DFT results

Cu2GeTe3 (space group Imm2) by DFT-r2SCAN -> ΔHf -0.12 eV atom⁻¹ [observed: Cu2GeTe3 (phase not stated): formation enthalpy -92 kJ/mol, or -0.159 eV/atom (298 K, EMF)]
spinel zinc manganese oxide by r²SCAN+U -> ΔHf -1.97 eV atom⁻¹ [observed: formation enthalpy -1337 kJ/mol (hetaerolite, 298.15 K)]
HfCu₂P₂ (space group P-3m1, No. 164) by DFT-HSE06 -> ΔHf -0.72 eV atom⁻¹
Eu2Lu4Al5 (space group I4/mmm) by DFT-r2SCAN -> ΔHf -0.35 eV atom⁻¹